[Al(H2O)6]³⁺ + C2F3O2⁻ ⇌ [Al(C2F3O2)(H2O)5]²⁺ + H2O in water, ligand, in any protonation state: trifluoroacetate by ωB97M-V/SMD//B3LYP-D4 with 12 explicit outer waters (remark: this method missed its lab check; the method's mean absolute error on like measurements is 1.8 log units) -> log10 of the binding constant at 25 °C 2.1, standard Gibbs energy of reaction at 25 °C -12.0 kJ/mol
displacement of one H2O from [Co(H2O)6]²⁺(aq) by CH3S⁻(aq) to form [Co(CH3S)(H2O)5]⁺(aq), ligand, in any protonation state: methanethiolate by LC-ωPBE-D3(BJ)/SMD//B3LYP-D4 with no outer waters (remark: the same calculation in ωB97M-V/SMD missed its lab check; the method's mean absolute error on like measurements is 8.8 log units) -> log10 of the binding constant at 25 °C 15.6
[Cu(H2O)4]⁺(aq) + C2H3N(aq) ⇌ [Cu(C2H3N)(H2O)3]⁺(aq) + H2O, ligand, in any protonation state: acetonitrile by ωB97M-V/SMD//B3LYP-D4 with 12 explicit outer waters plus a DLPNO-CCSD(T) correction found without them (remark: the same calculation in ωB97M-V/SMD missed its lab check; the method's mean absolute error on like measurements is 2.3 log units) -> log10 of the binding constant at 25 °C 5.4
ZrCl3(H2O)4+ + Cl- = ZrCl4(H2O)2 + 2 H2O (aqueous) by DLPNO-CCSD(T)/CBS//B3LYP-D4 plus ωB97M-V/SMD solvation with no outer waters (remark: the same calculation in ωB97M-V/SMD missed its lab check; the method's mean absolute error on like measurements is 9.5 log units) -> log10 of the binding constant at 25 °C 11.0
binding of C2H3O2⁻ to [Au(H2O)2]⁺ in water to form [Au(C2H3O2)(H2O)] and H2O, ligand, in any protonation state: acetate by LC-ωPBE-D3(BJ)/SMD//B3LYP-D4 with no outer waters (remark: the same calculation in ωB97M-V/SMD missed its lab check; the method's mean absolute error on like measurements is 8.8 log units) -> log10 of the binding constant at 25 °C 9.6
the aqueous equilibrium [Ca(H2O)9]²⁺ + C3H2O4²⁻ ⇌ [Ca(C3H2O4)(H2O)7] + 2 H2O, ligand, in any protonation state: malonate by ωB97M-V/SMD//B3LYP-D4 with no outer waters (remark: this method missed its lab check; the method's mean absolute error on like measurements is 8.1 log units) -> log10 of the binding constant at 25 °C 10.4, standard Gibbs energy of reaction at 25 °C -59.2 kJ/mol
the aqueous equilibrium [Sr(H2O)9]²⁺ + C6H5O7³⁻ ⇌ [Sr(C6H5O7)(H2O)5]⁻ + 4 H2O, ligand, in any protonation state: citrate by ωB97M-V/SMD//B3LYP-D4 with no outer waters (remark: this method missed its lab check; the method's mean absolute error on like measurements is 8.1 log units) -> log10 of the binding constant at 25 °C 12.5, standard Gibbs energy of reaction at 25 °C -71.6 kJ/mol
reaction [Ni(H2O)6]²⁺ + C2H2O2S²⁻ ⇌ [Ni(C2H2O2S)(H2O)4] + 2 H2O in aqueous solution, ligand, in any protonation state: thioglycolate by ωB97M-V/C-PCM//B3LYP-D4 with no outer waters (remark: the same calculation in ωB97M-V/SMD missed its lab check) -> log10 of the binding constant at 25 °C 25.1